PET-OMat-S (machine-learned potential) run on α-tin(II) sulfide (Pnma), -1.5% biaxial strain parallel to (001) finished: elastic strain energy = 0.901 meV per atom, mean in-plane stress σ_∥ (positive = tensile) = -0.386 GPa
DFT (r2SCAN) run on ordered PbS0.8Te0.2 (R-3m) (remark: without LO-TO splitting) finished: highest optical phonon frequency at Γ = 229 1/cm